Computed values

otherwise unpassivated AlSb(110) surface, reaction Cl* → Cl(g) (desorption of a radical) at a surface Al atom, a neighbouring Sb bears nothing, 1.61 nm² cell by rev-vdW-DF2//r2SCAN+rVV10 (remark: not checked against measurements) → desorption energy 3.34 eV
otherwise clean AlAs(110), reaction Al(CH3)2* → AlCH3* + CH3(g) (desorption of a radical) at a surface As atom, 1.36 nm² cell by r2SCAN+rVV10 (remark: not checked against measurements) → desorption energy 2.97 eV
otherwise unpassivated InSb(110) surface, reaction C2H5* → C2H5(g) (desorption of a radical) at a surface In atom, a neighbouring Sb bears nothing, 1.80 nm² cell by rev-vdW-DF2//r2SCAN+rVV10 (remark: not checked against measurements) → desorption energy 1.06 eV